Simulation summary

Fe$_{5}$CoAl$_{6}$ (space group P2/m, No. 10); r2SCAN; elastic tensor component C$_{46}$ 18.5 GPa
La$_{3}$PtGe (space group Pnma, No. 62); r2SCAN; saturation magnetisation μ_0M_s 0.059 T; spin polarization at the Fermi level -6 %
Gd$_{2}$MoO$_{6}$ (space group C2/c, No. 15); r2SCAN; mean Bader atomic volume of gadolinium 14.2 Å^3; mean Bader atomic volume of molybdenum 9.4 Å^3; mean Bader atomic volume of oxygen 13.5 Å^3
La$_{3}$MgAg$_{4}$ (space group P4/mmm, No. 123); r2SCAN; Ag–Ag nearest-neighbor distance 2.94 Å; nearest-neighbour bond length d(Mg–Ag) 2.97 Å; nearest-neighbour bond length d(La–Ag) 3.28 Å